Calculations on a Ca–Si defect pair (Ca_Zr–Si_Zr) in m-zirconia (charge -1, spin 1/2, about C1 symmetry, nucleus: Zr with 7 O at 2.07 to 2.26 Å, 2.26 Å from the atom with the most spin) with hybrid DFT (HSE06) (remark: this charge is never the stable one; the isotropic part lacks core polarization) yield an anisotropic component (A∥ − A_iso)/2 of the ⁹¹Zr hyperfine tensor of -0.43 MHz.